Simulation summary

With DFT-r2SCAN, we obtain for Ti3VO8 (P2/m) a net magnetic moment μ of 0.08 μB per atom.
With DFT (LDA), we obtain for orthorhombic B4Fe2Mo (Immm) ((100)-plane biaxial strain: +2.25%) a net magnetic moment μ of 0.20 μB per atom.
With DFT (LDA), we obtain for Cr2SbTe (P-6m2) (-1.2% biaxial strain in the (0001) plane) a net magnetic moment μ of 1.62 μB per atom.
Calculations on orthorhombic CoMnSc (Amm2) with r2SCAN+rVV10 yield a net magnetic moment μ of 1.04 μB per atom.
Calculations on orthorhombic FeMo (Cmme) (+2% [100] uniaxial strain, lateral dimensions fixed) with DFT-PBE yield a net magnetic moment μ of 1.06 μB per atom.
Measurements on AsMn (phase not stated) find a saturation moment per atom of 1.7 μB (saturation moment at 0 K). With DFT-PBEsol, we obtain for orthorhombic AsMn (Pnma) a net magnetic moment μ of 0.80 μB per atom.
With DFT-PBE, we obtain for MnPtNi2 (Pmm2) a net magnetic moment μ of 1.22 μB per atom.
With DFT-PBEsol, we obtain for monoclinic Fe4Ni5Pt (P2/m) ((100)-plane biaxial strain: -1.5%) a net magnetic moment μ of 1.41 μB per atom.